First-principles data

Formula; Symmetry; System; Functional; Remark; Result
ordered Mg0.5Zn0.5; #166; -; DFT (r2SCAN); doubtful: it includes the strain energy of another functional's geometry; E − E(P63/mmc) 115.4 meV per atom
monoclinic indium monoselenide; #12; -; PBE+D3; doubtful: it relaxed to a cell whose proportions differ from the given one's by over 8%; E − E(P63/mmc) 0.39 meV per atom
BaH2 (barium hydride); #136; -; MACE-MPA-0+D3(BJ) (machine-learned potential); -; E − E(P63/mmc) 217.8 meV per atom
cubic strontium titanate; #221; -; DFT (LDA); doubtful: it includes the strain energy of another functional's geometry; E − E(P63/mmc) -54.48 meV per atom
GaS (gallium(II) sulfide); #166; -; DFT (LDA); -; E − E(P63/mmc) 5.85 meV per atom
c-boron nitride; -; -; PET-OMat-S (machine-learned potential); doubtful: it includes the strain energy of another functional's geometry; E − E(P63/mmc) 35.50 meV per atom
zincblende chromium antimonide; -; -; MACE-MPA-0 (machine-learned potential); -; E − E(P63/mmc) 491.0 meV per atom
CuSe (copper(II) selenide); #216; -; PET-MAD-S 1.6 (machine-learned potential); -; E − E(P63/mmc) -18.32 meV per atom
Cs2Te (cesium telluride); #225; -; PET-OMAD-S+D3(BJ) (machine-learned potential); -; E − E(P63/mmc) 44.15 meV per atom
cubic barium zirconate; -; starting from the Amm2 structure; SevenNet-l3i5 (machine-learned potential); -; E − E(P63/mmc) -53.62 meV per atom
HfN (hafnium nitride); #186; -; TPSS; doubtful: it includes the strain energy of another functional's geometry; E − E(P63/mmc) 481.2 meV per atom
cubic perovskite barium titanate; -; -; rigid-ion Morse (force field); -; E − E(P63/mmc) -29.95 meV per atom
zinc-blende germanium carbide; -; -; DFT-PBE; doubtful: it includes the strain energy of another functional's geometry; E − E(P63/mmc) -434.7 meV per atom
9R-barium germanate; #166; -; DFT-PBEsol; -; "E − E(P63/mmc) -25.05 meV per atom; hole effective mass mh* harmonically averaged over directions 1.610 m_0"
NaS (sodium disulfide); #221; -; PET-OMat-S (machine-learned potential); -; E − E(P63/mmc) 387.3 meV per atom
MnSb (manganese antimonide); #216; -; DFT (r2SCAN); doubtful: it includes the strain energy of another functional's geometry; E − E(P63/mmc) 269.3 meV per atom
WO2; R3m; -; DFT (LDA); -; E − E(P63/mmc) -0.07 meV per atom
R8 germanium; -; -; DFT (r2SCAN); doubtful: it includes the strain energy of another functional's geometry; E − E(P63/mmc) 170.0 meV per atom
PdSb (palladium antimonide); #194; starting prototype: wurtzite; SCAN; doubtful: it includes the strain energy of another functional's geometry; E − E(P63/mmc) 266.6 meV per atom
C (carbon); #166; initially R-3m, polymorph 1; DFT-PBE; doubtful: it includes the strain energy of another functional's geometry; E − E(P63/mmc) -0.49 meV per atom
WC-type VN; P-6m2; -; GFN1-xTB (tight binding); -; E − E(P63/mmc) -1.05 meV per atom
WC-type niobium nitride; -; -; DFT-PBEsol; doubtful: it includes the strain energy of another functional's geometry; E − E(P63/mmc) -13.05 meV per atom
InS; P63/mmc; started as wurtzite; r²SCAN+D3(BJ); doubtful: it includes the strain energy of another functional's geometry; E − E(P63/mmc) 273.9 meV per atom
PtBi (platinum monobismuthide); #221; -; DFT (LDA); doubtful: it includes the strain energy of another functional's geometry; E − E(P63/mmc) 251.7 meV per atom